Calculated properties

OH-terminated amorphous SiO2 (4.1 OH nm⁻²), reaction [C6H4N3]* + HfCl4 → Cl* + [C6H4N3]HfCl3 at a full inhibitor layer of benzotriazole (bound by benzotriazole + OH* → C6H4N3* + H2O; 2.1 per nm²), supercell area of 1.45 nm² by rev-vdW-DF2//r2SCAN+rVV10 (remark: not checked against measurements; an unconfirmed saddle; one patch of a glass that a learned potential made; the slab has a lower form) => transition-state energy (relative to the separated reactants) 0.63 eV, activation barrier (from the adsorbed state) 1.54 eV
Cu2O(100) with 5.6 bridging OH per nm² (a model of copper's native oxide), reaction [C4H10O3P]* + Ru(tmm)(CO)3 → [C4H10O3P]Ru(tmm)(CO)2* + CO (Ru(tmm)(CO)3 = tricarbonyl(trimethylenemethane)ruthenium) at a full inhibitor layer of butylphosphonic acid (bound by BuPO3H2 + OH* → PC4H10O3* + H2O; 5.6 per nm²), less one molecule per cell,, 1.43 nm² cell by HSE06-D3(BJ)//r2SCAN+rVV10 (remark: not checked against measurements; from a constrained structure, not a true saddle; other bonds change too; the reference layer relaxed to a lower form) => transition-state energy (relative to the separated reactants) 4.23 eV, activation barrier (from the adsorbed state) 4.84 eV
amorphous Si2N2O functionalized with NH2 at 1.7/nm², OH at 3.4/nm² and NH at 3.4/nm², reaction O-H* + Ge2H6 → O-GeH3* + GeH4, supercell area of 1.18 nm² by ωB97M-V//r2SCAN+rVV10 with a CCSD(T) cluster correction (remark: r2SCAN+rVV10 missed its lab check on barriers; a lower path may exist; its edge-sharing tetrahedra may be unusually reactive; one patch of a glass that a learned potential made; the saddle may be that of another motion; the slab has a lower form) => transition-state energy (relative to the separated reactants) 1.37 eV
bare ruthenium(0001), reaction MoCl5 → MoCl4* + Cl* at a full inhibitor layer of butanal (bound by butanal → C4H7O* + ½ H2; 3.8 per nm²), less one molecule per cell,, supercell area of 1.57 nm² by r2SCAN+rVV10 (remark: not checked against measurements; from a constrained structure, not a true saddle; the inhibitors move aside, over an unknown barrier) => transition-state energy (relative to the separated reactants) -4.19 eV, activation barrier (from the adsorbed state) 0.13 eV, shift of the transition-state energy by the inhibitor (inhibited less uninhibited surface, each at its best site) 1.63 eV